Simulation summary

trigonal ordered Mg$_{0.5}$Cd$_{0.5}$S (#156), +2% biaxial strain parallel to (10-10), zero out-of-plane strain by MS1 -> harmonic mean of the directional hole effective masses 0.605 m0, energy relative to the unstrained structure 6.981 meV atom⁻¹, mean in-plane stress σ$_∥$ (positive = tensile) 2.447 GPa
PbMgLa2O5 (Immm), on the lattice of BaMgLa2O5 by GGA-PBEsol -> harmonic mean of the directional hole effective masses 0.939 m0
tetragonal cesium gold iodide Cs$_3$Au$_2$I (#123) by GGA-PBEsol -> harmonic mean of the directional hole effective masses 0.309 m0, G$_{VRH}$ 8.26 GPa, E$_{VRH}$ 20.68 GPa, C$_{11}$ 24.55 GPa, C$_{12}$ 8.92 GPa
Li2PbGeS3Se (Cmm2), Cm order with 44% unlike pairs by WC -> harmonic mean of the directional hole effective masses 0.997 m0
Cs2AgAuCl6 (I4/mmm), +1.6% uniaxial strain along [001] by optB88-vdW -> harmonic mean of the directional hole effective masses 0.364 m0
monoclinic calcium phosphide Ca$_5$P$_8$ (#12) by MVS -> harmonic mean of the directional hole effective masses 0.673 m0
WAlO4 (C2/m), +1.2% biaxial strain in the (001) plane by r²SCAN (remark: doubtful) -> harmonic mean of the directional hole effective masses 6.955 m0
cubic Li$_6$PO$_5$I (#216), biaxial ε$_∥$ = +3%, (001) plane by r²SCAN (remark: doubtful) -> harmonic mean of the directional hole effective masses 3.174 m0
trigonal BaBiAsO$_6$ (#149) by PBEsol+D3(BJ) (remark: doubtful) -> harmonic mean of the directional hole effective masses 2.910 m0
rhombohedral lithium gold fluoride LiAuF$_2$ (#166) by r²SCAN+D3(BJ) -> harmonic mean of the directional hole effective masses 0.598 m0
triclinic MgAs$_4$O$_8$ (#2) by r²SCAN (remark: doubtful) -> harmonic mean of the directional hole effective masses 1.523 m0
cyclohexasulfur (S), biaxial ε$_∥$ = +2.25%, (0001) plane by MGGAC -> harmonic mean of the directional hole effective masses 2.877 m0
orthorhombic indium gallium sulfide InGaS$_3$ (#36), under uniaxial strain of +0.5% in the [001] direction by rev-vdW-DF2 -> harmonic mean of the directional hole effective masses 0.768 m0, energy relative to the unstrained structure 0.141 meV atom⁻¹, axial stress under uniaxial loading (tensile positive) 0.531 GPa
orthorhombic BaSeCl (#71) by r²SCAN (remark: doubtful) -> harmonic mean of the directional hole effective masses 1.625 m0
Mg2CdZnTe4 (Cm), -1% uniaxial strain along [001] by GLLB-SC -> harmonic mean of the directional hole effective masses 0.418 m0
C4S6 (P21/c), -3% biaxial strain in the (010) plane by TASK -> harmonic mean of the directional hole effective masses 2.483 m0